Computed values

[HISS] monoclinic HfO2 [P21/c], Sr on Hf's site next to interstitial H, net spin 1 μB at charge 0 and 0 μB at charge -1 (remark: one charge is never the lowest (negative U); such values missed their lab check): 0 K emission peak width (FWHM) for capture of a CBM electron by the 0 charge state = 0.65 eV